At the PBEsol ΔSCF on r²SCAN+rVV10 geometries level, a C atom (in C6H20InN3; bonded to 3 H and N; 1.5 Å above the adsorbate-free surface's top heavy atom; one of 5 alike) of reacted In(NMe2)3 (turned into C6H20InN3 (with H2 from the slab, on O)) on α-cristobalite SiO2 (101) with silanol number αOH = 4.9 nm⁻² (single silanols) (coverage 0.61 per nm²) (remark: not checked against measurements; other products may be lower) shows a core-level C 1s binding-energy shift (relative to C bonded to 3 H and N in gaseous In(NMe2)3) of 1.06 eV.